First-principles data

Within CCSD(T)//ωB97X-D3(BJ), gas-phase dissociative attachment (e + Sc(NCO)3 → NCO⁻ + Sc(NCO)2) (remark: not checked against measurements) is found to have a thermochemical threshold energy at 0 K of 1.85 eV.
Within TASK on r2SCAN geometries, MgZnO2 (Pmc21) with 6.25% of the Mg sites occupied by Zr (1.3×10²¹ cm⁻³) (long-range-ordered alloy, regularly spaced neutral dopants, constrained to the pristine r2SCAN cell, no SO coupling) (remark: not checked against measurements) is found to have a Fermi level above the conduction band edge (undoped host with as many electrons in jellium) of 1.512 eV.
Within r2SCAN, an O atom (neighbours Ga at 1.83 Å (which has 4 O), Zn at 1.98 Å (4 O), Zn at 2.02 Å (4 O), Zn at 2.27 Å (4 O); 2.4 Å from the defect) at interstitial H (charge -1; as H on metal; nearest metals Zn at 1.7 Å, Zn at 1.8 Å, Zn at 1.9 Å, Zn at 2.4 Å and Ga at 3.1 Å) in amorphous In-Ga-Zn oxide (In:Ga:Zn = 1:3:6) (remark: such values missed their lab check; a learned potential made the glass; usually not the lowest form at this charge; includes a lasting rearrangement of the glass; the sign means little, as η is near 1) is found to have a quadrupole coupling C_Q of ¹⁷O of 3.26 MHz and a field-gradient asymmetry η of 0.93.
Within RPBE//rev-vdW-DF2, Al(CH3)2Cl2 on Al-terminated ZrAl3(110) with the ZrAl₃-type (D0₂₃) structure (remark: the same calculation in rev-vdW-DF2 missed its lab check) is found to have a formation energy (against Al(s), CH4(g), HCl(g) and H2(g)) of -1.72 eV.
Within HSE06 on r2SCAN geometries, a Ga atom (bonded to 4 O; to 5 O without the defect; 2.20 Å from the defect) at an O vacancy holding one H (charge +1; as H on metal; the missing O was bonded to 4 Ga; nearest metals Ga at 1.9 Å, Ga at 2.2 Å, Ga at 2.3 Å, Ga at 2.5 Å and Ga at 3.3 Å) in amorphous In-Ga oxide (In:Ga = 1:5) (remark: such values missed their lab check; a learned potential made the glass) is found to have a quadrupole coupling C_Q of ⁷¹Ga of 16.7 MHz.
an intermediate along the protonolysis pathway W(OH)3Br2(g) + H2O(g) → W(OH)4Br(g) + HBr(g) (doublet, whose only reacting bonds are the old H-O and the new W-O) was studied in ωB97X-D3(BJ), where its H-Br distance (bond that the reaction forms) equals 1.99 Å and its H-Br Mayer bond order (bond that the reaction forms) equals 0.32.
a single Bi adatom on the Mo(211) surface was studied in transition-state theory on PBEsol with r2SCAN+rVV10's prefactor (remark: the same calculation in r2SCAN+rVV10 missed its lab check on barriers), where its rate per path of hopping in the second easiest direction (25 °C) equals 7.7e-14 s⁻¹, its rate per path of hopping in the second easiest direction (100 °C) equals 9.2e-09 s⁻¹, its rate per path of hopping in the second easiest direction (250 °C) equals 0.0055 s⁻¹ and its rate per path of hopping in the second easiest direction (400 °C) equals 8.9 s⁻¹.
W on Hf's site next to interstitial O in HfZrO4 (space group Pc) (polar orthorhombic phase, Hf and Zr in alternate (001) planes, charge -2, spin 1, about C1 symmetry, nucleus: W with 7 O at 1.98 to 2.28 Å, part of the defect and with the most spin) was studied in DD-PBE0 on HSE06 geometries (remark: transition-metal guests' couplings missed their lab check; the orbital term is left out, and may be large; the isotropic part lacks core polarization), where its axial ¹⁸³W hyperfine coupling b (A∥ = a + 2b) equals 9.26 MHz.
The Mg–Ga complex (MgSi–GaSi) in 4H-SiC (4H polytype, charge 0, spin 3/2, on the hexagonal site of Si and the quasi-cubic site of Si, about Cs symmetry, nucleus: C with 3 Si at 1.86 Å and 1 Mg at 2.17 Å, 3.34 Å from the atom with the most spin) was studied in r2SCAN on HSE06 geometries (remark: in a test radical the isotropic part was over 25% off the all-electron value), where its isotropic ¹³C hyperfine coupling a equals 19.8 MHz and its axial ¹³C hyperfine coupling b (A∥ = a + 2b) equals 11.1 MHz.
Within r2SCAN, fluorine interstitial defect in amorphous In-Ga-Zn oxide of metal composition In:Ga:Zn = 1:2:1 (remark: a learned potential made the glass; not checked against measurements; a lower hop is often missed; one hop doesn't show how mobile it is) is found to have a standard deviation over sites of the lowest single-hop barrier (charge -1, F moves to another place) of 0.34 eV.
Within HSE06, the S–O complex (SN–ON) in wurtzite AlN (charge +1, spin 1/2, about C1 symmetry, nucleus: N with 4 Al at 1.86 to 1.89 Å, 3.29 Å from the atom with the most spin) (remark: this charge is never the stable one) is found to have a net p spin on the atom (in its PAW sphere) of 0.033 electrons.
Within r2SCAN-D4//ωB97X-D3(BJ), the gas-phase dissociative ionization e⁻ + SiMe3(NMe2) → SiMe3 + NMe2⁺ (rearranged) + 2 e⁻ (remark: not checked against measurements) is found to have a thermochemical threshold energy at 0 K of 9.69 eV.